DFT results

Compound, System, Theory, "Closest boron–phosphorus distance, charge state 0 [Å]", Boron displacement from the lattice site in the 0 charge state [Å]
gallium phosphide (GaP), point defect B(Ga), r2SCAN meta-GGA, 2.08, 0.02
indium phosphide (InP), point defect B(In), r2SCAN+rVV10, 2.09, 0.04